Relaxed structures from a DFT study of H2Se adsorbed on bare monoclinic HfO2(-111)

They can include metastable forms and reference structures, such as a clean host or a free molecule. Learned potentials proposed many of the starting structures, and made any amorphous part.

A slab (H2Hf36O72Se), relaxed in r2SCAN+rVV10 with the first 36 atoms held:
111
Lattice="11.8704 0 0 -4.9449 11.0328 0 0 0 26" pbc="T T F"
O 7.925 3.174 5
O 2.319 6.852 5
O -3.286 10.529 5
O 10.59 0.415 5.448
O 4.985 4.093 5.448
O -0.62 7.771 5.448
O 4.385 0.5 5.553
O -1.22 4.177 5.553
O 5.045 7.855 5.553
O 8.164 0.628 5.949
Hf 9.442 2.306 5.904
O 2.559 4.306 5.949
Hf 3.837 5.984 5.904
O -3.046 7.983 5.949
Hf -1.768 9.662 5.904
O 1.771 1.988 6.135
O 8.036 5.665 6.135
O 2.431 9.343 6.135
Hf 3.791 2.556 6.16
Hf -1.815 6.234 6.16
Hf 4.451 9.911 6.16
Hf 6.25 0.095 6.445
Hf 0.579 0.316 6.425
Hf 0.645 3.773 6.445
Hf 6.844 3.994 6.425
Hf 6.91 7.45 6.445
Hf 1.239 7.671 6.425
O 5.826 2.099 6.943
O 0.221 5.776 6.943
O 6.486 9.454 6.943
O -0.571 2.208 7.154
O 5.695 5.886 7.154
O 0.089 9.564 7.154
O 8.513 3.061 7.492
O 2.908 6.738 7.492
O -2.697 10.416 7.492
O 3.735 2.897 8.134
O -1.868 6.569 8.131
O 4.399 10.252 8.129
O 6.634 0.182 8.496
O 1.036 3.858 8.499
O 7.298 7.536 8.495
O 0.228 0.265 8.735
O 6.491 3.942 8.733
O 0.884 7.616 8.735
Hf 5.478 2.03 9.043
Hf -0.115 5.697 9.032
Hf 6.146 9.379 9.031
O 4.212 0.429 9.194
O -1.391 4.109 9.192
O 4.873 7.788 9.188
Hf -0.284 2.243 9.273
Hf 5.977 5.918 9.273
Hf 0.373 9.596 9.27
Hf 8.54 3.54 9.498
Hf 2.934 7.219 9.497
Hf -2.672 10.893 9.5
O 9.647 1.671 9.579
O 4.039 5.352 9.584
O -1.568 9.024 9.575
Hf 8.371 0.079 9.736
Hf -2.838 7.431 9.739
Hf 2.782 3.749 9.762
O 8.024 5.517 10.044
O 2.421 9.198 10.034
O 1.761 1.84 10.054
O 7.225 1.919 10.271
O 1.617 5.592 10.281
O -3.993 9.27 10.277
O -1.091 6.557 10.646
O 5.174 10.235 10.645
O 4.514 2.876 10.659
O -0.258 2.733 11.282
O 6.006 6.417 11.278
O 0.4 10.075 11.278
O 8.832 3.573 11.617
O 3.211 7.266 11.612
O -2.391 10.914 11.611
O 8.031 0.005 11.827
O -3.179 7.36 11.832
O 2.442 3.686 11.864
Hf 1.408 1.784 12.342
Hf 7.606 2.009 12.316
Hf 7.669 5.465 12.34
Hf 1.995 5.699 12.327
Hf 2.068 9.146 12.343
Hf -3.606 9.361 12.327
O 0.213 0.119 12.627
O 6.483 3.794 12.591
Hf -1.149 6.902 12.615
O 0.869 7.478 12.633
Hf 5.12 10.583 12.613
Hf 4.462 3.216 12.684
O 5.698 1.471 12.838
O 0.086 5.159 12.849
Hf -1.19 3.477 12.87
Hf 5.067 7.161 12.864
O 6.356 8.837 12.851
Hf -0.535 10.823 12.863
O 9.468 1.605 13.226
O 3.839 5.342 13.246
O -1.742 8.959 13.228
O 3.254 1.644 13.322
O -2.345 5.364 13.329
O 3.924 9.047 13.328
O 0.329 2.604 13.776
O 6.574 6.266 13.773
O 0.984 9.96 13.775
Se 4.899 3.64 15.581
H 3.454 3.569 15.825
H 5.052 2.257 16.057
